HSEsol+SOC gives rhombohedral BaCu₂In (R-3m, #166) a V/N of 24.7 Å³/atom.